{"compound": "Cl at the Σ5 (210)[001] symmetric tilt grain boundary in fcc Cu", "system": "substituting for Cu, 3.5 solute atoms per nm²", "method": "DFT-r2SCAN", "remark": "the solute changed the boundary's structure", "shortest Cl-Cu distance [Å]": 2.33, "Bader charge of the Cl solute [e]": -0.60, "expansion normal to the boundary, relative to the clean one [Å]": 0.52}